First-principles data

Within harmonic transition-state theory on RPBE//rev-vdW-DF2, H abstraction from SiH4* forming SiH3* and H* on Mo(110) functionalized with 1.7 acac per nm² (1.75 nm² cell, acac: acetylacetonate) (remark: the search may have missed a lower arrangement of the layer; no saddle, as the path falls straight to the products) is found to have a log10 of the reaction probability per collision from the gas (300 °C, if the layer doesn't block it) of 0.0.